Crystal; System; Theory; Remark; Result
low-density amorphous InGaZnO4 (mass density 5.24 g/cm³) containing an O_i defect; at a site where it rests at charge 0 as a peroxide ion, with O bonded to Ga at 1.99 Å, In at 2.21 Å, and O bonded to Zn at 2.07 Å, In at 2.25 Å, Zn at 2.29 Å; HISS; "a learned potential made the glass; not checked against measurements, and a related check on crystals missed; a single hole may be bound too weakly; one site in one model; includes a lasting rearrangement of the glass; a lower form of another sort isn't counted"; U_eff -1.70 eV
a C dangling bond (backed by three Si) near the interface of SiO2 on 4H-SiC(1-100); 0.4 Å into the 4H-SiC from interface 1; HSE06; "one site in one model; this method failed its lab check"; U_eff (q = 0) 2.13 eV